tetragonal ScTiCu4GaAl (#123); DFT (r2SCAN); n(Ga 4s) per atom summed over filled states 1.2; occupied Ga 4s band centre relative to E_F -7.55 eV; n(Ga 4p) per atom summed over filled states 3.0; occupied Ga 4p band centre relative to E_F -3.56 eV; n(Al 3p) per atom summed over filled states 2.9; occupied Al 3p band centre relative to E_F -3.20 eV
monoclinic CaFeO2I (#12); r²SCAN+U; electric field gradient V_zz at I 12.5 ×10²¹ V/m²; quadrupole asymmetry parameter for iodine 0.81; modulus of the iodine nuclear quadrupole coupling e²Qq/h 208 MHz; highest nuclear quadrupole resonance frequency of iodine 56.8 MHz
MnAuO3 (P21/m); r²SCAN+U; hole effective mass along b 3.4 m₀; m_h* along a 4.9 m₀; m_h* (⊥ ab plane) 29 m₀
cubic Ba12Cu6Al (#204); DFT (r2SCAN); atomic volume 40 Å3/atom
orthorhombic HfZrSi2 (#26); DFT (r2SCAN); PDOS(E_F) of hafnium 5d orbitals per eV per atom of Hf 0.31; PDOS(E_F) of zirconium 4d orbitals per eV per atom of Zr 0.33; PDOS(E_F) of silicon 3p orbitals per eV per atom of Si 0.060
monoclinic Hf3TaSb (#12); DFT (r2SCAN); reflectance (λ = 450 nm) 53 %; reflectance (λ = 550 nm) 53 %; reflectance (λ = 633 nm) 56 %; reflectance (λ = 650 nm) 56 %
trigonal LiScPo2 (#164); r²SCAN+rVV10; nearest-neighbour bond length d(Sc–Po) 3.02 Å; nearest-neighbour bond length d(Li–Po) 3.03 Å
monoclinic CaLa2YSb4 (#10); r²SCAN+rVV10; CIELAB lightness L* 61; redness (a*) 3; CIELAB b* -2; C* 4